crystal & symmetry & system & method & remark & m$_e$* [m_e] & observed \\
\hline
ClK & - & - & r²SCAN & - & 0.45 & electron mass = 0.92 m_e (polaron, cyclotron resonance) \\
ordered Cd$_{0.5}$Hg$_{0.5}$BeTe$_2$ & P3m1, no. 156 & - & optB88-vdW & - & 0.09 & - \\
ordered Ba$_{0.5}$Ca$_{0.5}$Mg$_2$P$_2$ & P2/m, no. 10 & - & GLLB-SC & - & 0.41 & - \\
O$_2$SnZn & P4mm, no. 99 & - & PBE+D3(BJ) & - & 0.47 & - \\
Ba2PbTiO6 & Pmm2 & - & r²SCAN & - & 0.29 & - \\
ordered GaP$_{0.375}$As$_{0.625}$ & P2, no. 3 & - & PBEsol & - & 0.06 & - \\
ordered WS$_{1.5}$Te$_{0.5}$ & P3m1, no. 156 & -3.6% axial strain along [1$\bar{1}$00] at fixed cross-section & PBE+D3(BJ) & doubtful & 0.47 & - \\
Zn2SeTe & P3m1 & - & LAK & - & 0.14 & - \\
CdZn4S5 & I-4m2 & on the lattice of CdZn4Se5 & PBE & - & 0.13 & - \\
MgNa$_2$Se$_2$ & Ibam, no. 72 & +2.4% uniaxial deformation along [001] & PBEsol & - & 0.21 & - \\
ordered Ge$_{0.25}$Si$_{0.75}$O$_2$ & P2/m, no. 10 & +2% (001) biaxial strain & LDA & - & 0.41 & - \\
Cl$_6$CuInTl$_2$ & P$\bar{3}$m1, no. 164 & - & PBE & - & 0.74 & - \\
SnGeS3Se & P1 & +1.5% biaxial strain in the (001) plane & PBEsol & - & 0.30 & - \\
W2Mo2Te5SSe2 & Cm & -2.4% biaxial strain in the (100) plane & r²SCAN+rVV10 & doubtful & 0.47 & - \\
Ba2LaNbO6 & C2/m & -2.4% biaxial strain in the (001) plane & PBEsol & - & 0.79 & - \\
AlGa$_2$O$_6$Sc & R3, no. 146 & - & PBE & - & 0.34 & - \\